First-principles data

orthorhombic NiSi in Pnma, orthorhombic, P_{i} migration, P on the Ni site with that atom kicked out in the ground state, along the fastest diffusion direction, [010], at 1 bar P2, assuming a dilute solution and no compound formation by RPBE + harmonic transition-state theory on rescaled r2SCAN geometries and vibrations (remark: not checked against measurements; one saddle of the network is mostly a move of host atoms, with an assumed prefactor; reaching this path from the most stable site may cost more) => common logarithm of the permeability coefficient in atoms per metre per second at 100 °C -28.4, common logarithm of the permeability coefficient in atoms per metre per second at 400 °C -8.1, common logarithm of the permeability coefficient in atoms per metre per second at 800 °C 1.5